Calculated properties

According to DFT (r2SCAN), antifluorite Li₂Te (space group Fm-3m) has a shear modulus of 20 GPa and a Young's modulus of 48 GPa.

According to DFT (r2SCAN), Al₄W₂Sc (space group I4/mmm) has a shear modulus of 101 GPa and a Young's modulus of 249 GPa.

According to r²SCAN+rVV10, Ag₆CsCl₁₂ (space group R-3) has a shear modulus of 8 GPa and a Young's modulus of 21 GPa.

At the r²SCAN+rVV10 level, ordered Mg₀.₅Zn₀.₅Te (space group Pmn2₁) shows a shear modulus of 18 GPa and a Young's modulus of 47 GPa.

At the DFT (r2SCAN) level, CaCoSiN (space group P4/nmm) shows a shear modulus of 69 GPa and a Young's modulus of 175 GPa.

According to DFT (r2SCAN), AgMg2InS4 (space group Pmn21) has a shear modulus of 18 GPa and a Young's modulus of 48 GPa.

According to DFT (r2SCAN), Ni₂BaGe (space group Pmmn) has a shear modulus of 25 GPa and a Young's modulus of 66 GPa.

At the DFT (r2SCAN) level, CoMnAs (space group Pnma) shows a shear modulus of 66 GPa and a Young's modulus of 160 GPa.

According to DFT (r2SCAN), Mg4Ga2N (space group I41/amd) has a shear modulus of 62 GPa and a Young's modulus of 146 GPa.

At the r²SCAN+rVV10 level, NaKSO₄ (space group P3m1) shows a shear modulus of 24 GPa and a Young's modulus of 62 GPa.

According to DFT (r2SCAN), PtNi₇Ge₈ (space group P-1) has a shear modulus of 71 GPa and a Young's modulus of 183 GPa.

According to r²SCAN+U, CeNiB₂O₆ (space group R-3) has a shear modulus of 53 GPa and a Young's modulus of 143 GPa.

According to r²SCAN+rVV10, BeCd₄Se₅ (space group I-4) has a shear modulus of 19 GPa and a Young's modulus of 53 GPa.

According to r²SCAN+rVV10, GeSb₄S₄ (space group P-3m1) has a shear modulus of 20 GPa and a Young's modulus of 50 GPa.

According to DFT (r2SCAN), IrCo₅ (space group C2/m) has a shear modulus of 103 GPa and a Young's modulus of 266 GPa.

According to r²SCAN+rVV10, TlSbP₂Se₆ (space group P2₁) has a shear modulus of 10 GPa and a Young's modulus of 26 GPa.